Computed values

Zr2NbCN2 (I4/mmm), neutral N-on-C antisite, 30-atom cell by r2SCAN+SOC -> electronic density of states near the Fermi level (within about 0.4 eV) 0.306 states/eV per atom
LaPd4Zn7Ga (Cm, monoclinic), dopants far apart by HSEsol (remark: doubtful: the cells may differ in a second way, such as a distortion that only some of them made, so their differences needn't come from the stated change) -> electronic density of states near the Fermi level (within about 0.4 eV) 0.380 states/eV per atom
CaCu2O3 (Pmmn, orthorhombic), Ca-site Nb (Nb_Ca), 1/8 substitution by vdW-DF2 -> electronic density of states near the Fermi level (within about 0.4 eV) 0.347 states/eV per atom
MoPt2Si3 (Pmc2_1, orthorhombic), neutral antisite Pt on the Si sublattice (Pt_Si) (next to 2 Mo, 4 Pt and 2 Si), 24-atom host supercell by TM -> electronic density of states near the Fermi level (within about 0.4 eV) 0.364 states/eV per atom
MgBi2 (C2/m, monoclinic), neutral antisite Bi on the Mg sublattice (Bi_Mg), 36-atom host supercell by r2SCAN meta-GGA (remark: doubtful: the cells may differ in a second way, such as a distortion that only some of them made, so their differences needn't come from the stated change) -> electronic density of states near the Fermi level (within about 0.4 eV) 0.417 states/eV per atom
rock-salt yttrium monoselenide, Se-site Te (Te_Se), 1/27 substitution by HISS -> electronic density of states near the Fermi level (within about 0.4 eV) 0.386 states/eV per atom
Ni2AuCu (I-4m2, tetragonal), neutral vacant Au site (Vac_Au), 32-atom host supercell by r2SCAN+rVV10 -> electronic density of states near the Fermi level (within about 0.4 eV) 0.874 states/eV per atom, spin polarization P close to the Fermi level -62.01 %, net magnetic moment of the simulation cell (spin only) 10.09 μ_B, highest spin moment of any atom 0.774 μ_B
CrMoB (P4/nbm, tetragonal) by HISS -> electronic density of states near the Fermi level (within about 0.4 eV) 0.451 states/eV per atom
LaMnGe (P4/nmm, tetragonal) by HSE06 hybrid DFT (remark: doubtful: the result may owe much to the strain of another method's geometry) -> electronic density of states near the Fermi level (within about 0.4 eV) 0.452 states/eV per atom, spin polarization P close to the Fermi level -43.29 %
CuGePSe (R3m, rhombohedral), neutral vacant Ge site (Vac_Ge), 28-atom host supercell by DFT (PBEsol) -> electronic density of states near the Fermi level (within about 0.4 eV) 0.376 states/eV per atom
BaMgAu (P31m, trigonal) by MS1 -> electronic density of states near the Fermi level (within about 0.4 eV) 0.662 states/eV per atom
Ba2Ag (P31m), neutral Ba vacancy (11-fold site), 27-atom cell by r2SCAN meta-GGA -> electronic density of states near the Fermi level (within about 0.4 eV) 1.022 states/eV per atom